α-In2Se3-prototype monolayer AlGaSSe2 (top to bottom Se-Ga-S-Al-Se), the polar form is the one with its fourfold metal below, in a form with sixfold metals and the middle anion centred (AbCaB), on its own relaxed lattice by LDA (remark: not checked against measurements) => total energy referenced to the polar state 119.36 meV per 5-atom cell
Ga2SSe2 monolayer, α-In2Se3 structure, sulfur-gallium-selenium-gallium-selenium from the bottom, the polar form is the one with its fourfold metal below, in the reversed form with its fourfold metal above, on the polar form's lattice by PBEsol (remark: not checked against measurements) => total energy referenced to the polar state 32.20 meV per 5-atom cell, voltage of the top-side vacuum with respect to the bottom-side vacuum 1.485 V